Computed values

According to PBEsol on rescaled r2SCAN geometries, diffusion of interstitial O in molybdenum mononitride (MoN) [Pnma, #62] (resting state: O_N + kicked-out N) (remark: not checked against measurements; the lowest interstitial has a host atom off its site, which may take a high barrier to reach; in the undisturbed crystal it would dissolve less, bind to vacancies much more strongly and perhaps move faster; the small cell strains the saddle, raising its energy; one hop wasn't confirmed by a DFT saddle, so a barrier may be higher; a lower path may have been missed; reaching this path from the most stable site may cost more) has a diffusion barrier along [010] without ZPE correction of 2.62 eV and an energy barrier for [010] diffusion with zero-point vibrational energy from r2SCAN of 2.63 eV.